DFT results

Task: estimate the r2SCAN meta-GGA result for the (0001) face of AlPt2Sr (R-3m) (outermost layer half a plane of Al, subsurface Sr).
Answer: surface energy 0.92 J/m2

Task: estimate the r2SCAN meta-GGA result for the (11-1) surface of TiGe2O6 (C2/c) (ending in O over Ge).
Answer: surface energy 0.88 J/m2